| formula | system | theory | remark | net Bader charge of the germanium atom under attack [e] | QTAIM charge of the leaving Ge atom [e] | QTAIM charge of the molecule's F atom [e] | AIM charge on the hydrogen atom being transferred [e] |
|---|---|---|---|---|---|---|---|
| GeSe (amorphous) | reaction Ge-Ge + HF → Ge-F + H-Ge of one molecule with one Ge-Ge bond, at one 2.62 Å bond picked for a low transition state, with the attacked Ge bonded to 2 Se and 2 Ge, and the leaving Ge to 1 Se and 2 Ge at angles of 81° and 101° to the bond, in the product | r2SCAN+rVV10 | a learned potential made the glass; other bonds change too | 0.76 | 0.60 | -0.79 | -0.23 |